Computed values

At the DFT-r2SCAN level, a SnGe4Si3(100) slab (P-43m) shows a surface energy γ of 1.1 J m-2.

According to DFT-HSE06, RuTi7Ga8O28 (P1) has a calculated energy band gap of 2.9 eV.